Simulation summary

Within DFT (r2SCAN), Sr2PtSn3 in Cm is found to have a ρλ along the worst axis of 63.6 ×10⁻¹⁶ Ω m².